Simulation summary

HfTiIrCu (F-43m) was studied in r²SCAN, where its average QTAIM atomic volume of Hf equals 12.9 Å^3, its average QTAIM atomic volume of Ti equals 10.2 Å^3, its average QTAIM atomic volume of Ir equals 25.5 Å^3 and its average QTAIM atomic volume of Cu equals 15.2 Å^3.
Within r²SCAN, Ba₂CaPt₄Ga₃ (P-4m2) is found to have an interband part of Im ε(ω) at a photon energy of 3 eV of 9.0 and an interband part of Im ε(ω) at a photon energy of 5 eV of 5.9.
Within r²SCAN, Mg₃Rh₃In₂ (Pmmm) is found to have a Rh 4d PDOS at E_F (states/eV/Rh atom) of 0.37, an In 5s PDOS at E_F (states/eV/In atom) of 0.070 and an In 5p PDOS at E_F (states/eV/In atom) of 0.28.
Within r²SCAN, YAg₆Ge₂ (P4/mmm) is found to have an unscreened free-carrier plasma energy ħω_p of 5.19 eV, a smallest eigenvalue of the unscreened plasma frequency tensor of 4.79 eV, a lowest plasmon frequency of 10.60 eV, a −Re(ε)/Im(ε) at a wavelength of 633 nm of 0.73, an α_s (opaque sample) of 32 % and a T_vis of a 10 nm film of 36 %.